First-principles data

crystal & symmetry & functional & electron density-of-states effective mass [m_e] & effective density of states at the conduction band edge at 300 K [cm^-3] & splitting between the lowest CB and the next like-spin CB [eV] & hole DOS effective mass [m_e] & effective density of states for holes at T = 300 K [cm^-3] & energy separation to the next valence band of the same spin [eV] \\
\hline
Na2SrU2O7 & I4/mmm & r²SCAN+U & 15 & 1.5e+21 & 0.00 & 34 & 4.9e+21 & 0.00 \\